- Sn3SiO8 (space group C2/m), -0.5% biaxial strain in the (001) plane: DFT-PBEsol mean electron mass 0.23 electron masses
- Pb2ZnO3 (space group C2/m): WC mean electron mass 0.71 electron masses
- Hf2S3Se, atomically thin sheet: DFT-PBEsol mean electron mass 0.36 electron masses
- rhombohedral tungsten(IV) sulfide, (0001) plane strained biaxially by -2.25%: PBEsol+D3(BJ) mean electron mass 0.41 electron masses